Formula; Space group; System; Functional; Result
ZnCdP₄; Pc, monoclinic; strained +4.5% in shear between [010] and [001]; DFT-r2SCAN; "average nearest-neighbour interatomic distance 2.266 Å; minimum first-shell distance around Zn 2.367 Å; distance from Zn to its farthest first-shell neighbor 2.466 Å"
WMoSe4; R3m; on the lattice of WMoS4; r2SCAN+rVV10; "average nearest-neighbour interatomic distance 2.493 Å; mean bond length between the Se site and its 3 nearest neighbours 2.493 Å"